Calculated properties

CrMnAl (space group I4mm), Fe substituting for Cr, 1 in 9 by r2SCAN meta-GGA → lattice parameter a 2.832 Å, c 8.747 Å, average of the 13 shortest interatomic distances from the doping site 2.591 Å, change in average atomic volume -0.711 %
C4GeTi2W (space group Cm) by DFT (PBEsol) → N(E) within ~0.4 eV of E_F 0.324 states/eV per atom
Nb3MoWAl (space group Cm) by r2SCAN-L (remark: doubtful: it includes the strain energy of another functional's geometry) → enthalpy of mixing ΔH_mix from the C2/m end members Mo4WAl and Nb4WAl 1.325 meV atom⁻¹
lanthanum ruthenium iridium boride (LaRuIrB2) (space group I-4m2), (100)-oriented surface, 7.8 Å thick film by PET-OMat-S (machine-learned potential) → surface energy σ 1.97 J/m^2
VIr7 (space group Fm-3m), neutral O interstitial, 32-atom cell by DFT (PBEsol) → N(E) within ~0.4 eV of E_F 0.730 states/eV per atom
cobalt selenide (Co2Se3), film, in (0001) orientation,, ≈10 Å thick, Co → Cr substitution at the outermost Co sites by PBEsol+DMFT → max. long-lived d moment (PM state) 3.017 μ_B, largest instantaneous d-shell magnetic moment 3.290 μ_B
La4Hf3 intermetallic (space group I4/mmm) by MS0 → calculated energy band gap 0.00 eV
AlH6IO4 (space group C2/c), point defect Ga_Al, 1 in every 4 substituted by r2SCAN meta-GGA → lattice parameter a 9.602 Å, c 5.245 Å, average of the 6 shortest interatomic distances from the doping site 1.968 Å, change in average atomic volume 1.321 %
Ti4SnN2O (space group P-6m2), (11-20) surface, 7.6 Å film by HISS (remark: doubtful: it includes the strain energy of another functional's geometry) → surface energy σ 1.73 J/m^2
strontium silver chromium telluride (SrAgCrTe3) (space group P2_1/m), (010)-oriented surface, 8.4 Å thick film by DFT-LDA → magnetic moment 0.50 μB/atom
As2Eu2Ge (space group Cmc2_1) by HSE06 hybrid DFT → maximum spin magnetic moment on a single atom 6.711 μ_B
barium scandium iridium oxide (BaScIrO6) (space group P312), neutral point defect Ba_i, 27-atom supercell, elemental reference states by DFT-LDA (remark: doubtful: it includes the strain energy of another functional's geometry) → formation energy -5.40 eV